compound & space group & case & functional & result & experiment \\
\hline
GaB2N2Sb & Cm & - & rVV10 & cell volume per atom 19 A^3/atom & - \\
La$_2$NiCuSb$_4$ & P$\bar{4}$m2 & - & PBEsol & crystallographic density D$_x$ 7.746 g cm⁻³; mean NN distance 2.873 Å; a 4.387 Å; lattice parameter c 9.880 Å; average nearest-neighbor distance at the 4-coordinate Ni site 2.580 Å & - \\
ZnIn2Se4 & I-4 & +2% biaxial strain in the (001) plane & PBE & a 5.926 Å; lattice parameter c 11.54 Å; crystallographic density D$_x$ 5.006 g cm⁻³; mean NN distance 2.552 Å; distance from indium to the closest atom in its first coordination shell 2.640 Å; longest In bond length in the first coordination shell 2.650 Å & unstrained ZnIn2Se4 (defect chalcopyrite, I-4): a = 5.711, c = 11.42 Å (298 K), density 5.44 g/cm³ \\
Al$_7$P$_3$As$_2$Sb$_2$ & R3m & biaxially strained by -4.5% in the (0001) plane & r2SCAN & lattice strain perpendicular to the (0001) planes 2.445 % & - \\
GaVO$_4$ & Cmmm & - & LDA & calculated bandgap 0.3 eV & - \\
ordered GaP$_{0.8}$As$_{0.2}$ & I$\bar{4}$m2 & - & PBE & electron effective mass m* 0.08 m_e & - \\
α-Cs$_3$Sb$_2$Cl$_9$ & P321 & biaxially strained by -1.5% in the (11$\bar{2}$0) plane & PBE & electron effective mass m* 1.02 m_e & - \\
BiAgO$_2$ & P6$_3$/mmc & - & HSE03 & calculated bandgap 1.5 eV & - \\